Calculations on MoRhCo₂ (11-20) (space group P3m1) (d_slab = 8.0 Å) with SOGGA yield a magnetic moment of 0.87 μB/atom.
Calculations on a sheet of MgPbBr4 (space group P2/m) (2 layers) with TASK yield a mh* (harmonic average over directions) of 0.846 m0.
With r²SCAN+D3(BJ), we obtain for GaAl₄P₂As₃ (space group R3m) a computed largest energy gap near the Fermi level of 1.563 eV and a computed E_gap (HOMO-LUMO) of 1.563 eV.
Calculations on Pd2Au3In3 (space group P31m) with rev-vdW-DF2 yield an average DOS within approximately ±0.4 eV of the Fermi level of 0.252 states/eV per atom.
Calculations on In₃Bi₃Te₂Se₄ (space group P1) with DFT (r2SCAN) yield an average electron effective mass of 0.51 m0.
With hybrid DFT (HSE06), we obtain for RbICl (100) (space group P-1) (d_slab = 18.3 Å) a valence band maximum below the vacuum level of 6.04 eV.
Calculations on strontium orthosilicate (010) (space group P2₁/m) (d_slab = 14.2 Å) with HISS yield a computed lowest direct bandgap of 5.825 eV.
With HSE12s, we obtain for a Rh-for-Fe substitution (RhFe) in L12 FePd₃ (1 out of 8) an average DOS within approximately ±0.4 eV of the Fermi level of 0.391 states/eV per atom, a spin polarization ratio near the Fermi energy of -37.91 % and a largest local spin magnetic moment μ_spin of 3.981 μ_B.
With HISS, we obtain for gamma-manganese dioxide (001) (space group C2/m) (d_slab = 6.0 Å) (remark: not the ground state) a valence band maximum below the vacuum level of 9.15 eV.
With DFT-LDA, we obtain for a thin film exposing the (110) face of MgScAu₂ (with a thickness of about 9 Å) an average DOS within approximately ±0.2 eV of the Fermi level of 0.627 states/eV per atom.
Calculations on Mg₃TiZn₈ (space group P3m1) with DFT (r2SCAN) yield a unit-cell edge length a of 5.092 angstrom and a unit-cell parameter c of 8.346 angstrom.
With r²SCAN+D3(BJ), we obtain for a Na-for-Cd substitution (NaCd) in Cu₂CdSiSe₄ (space group Pmn2₁) (1 out of 4) a computed largest energy gap near the Fermi level of 1.099 eV and a computed E_gap (HOMO-LUMO) of 0.000 eV.